Computed values

When Si substituting for N (3-fold site) in SrN6 [Fddd] (1 in 36) is calculated with DD-RSH-CAM, the calculated highest occupied to lowest unoccupied eigenvalue gap is 3.173 eV, the net μ_spin per cell is 1 Bohr magnetons and the max. atomic spin moment ms is 0.332 Bohr magnetons.
We ran HSE06 hybrid DFT on Ga substituting for Hg (site 1 of 3) in CdHgTe2 [Pm] (1 in 6) and found that its energy of substitution is 0.50 eV.
We ran GGA-PBEsol on NbPd8 [I4/mmm, No. 139] and found that its C33 is 271.0 GPa, its C44 is 108.2 GPa, its ν (Hill average) is 0.340, its longitudinal wave speed cL in a polycrystal is 5.147 km s⁻¹, its transverse acoustic velocity vT in polycrystalline form is 2.534 km s⁻¹ and its Debye temperature ΘD from the average sound velocity is 345.7 K.
When Ta8RuAlC6 [P-6m2] is calculated with GGA-PBEsol, the density of states within about 0.4 eV of the Fermi energy is 0.354 states/eV per atom, the G_VRH is 145.8 GPa, the Young's modulus (Voigt–Reuss–Hill average) is 371.6 GPa, the C11 is 501.2 GPa, the C12 is 170.1 GPa and the C13 is 169.6 GPa.